First-principles data

- La24Al7RhO48 [Cm]: DFT-HSE06 formation energy from the elements -3.38 eV per atom